Simulation summary

Compound; Symmetry; Functional; a-axis length [Å]; Unit cell dimension b [Å]; Unit cell dimension c [Å]; Mass density [g/cc]; Mean nearest-neighbour (NN) spacing [Å]; Minimum distance from Ni to its nearest neighbors [Å]
Ru7Ni3; Amm2, no. 38; PBE; 4.249; 2.690; 22.74; 11.29; 2.581; 2.506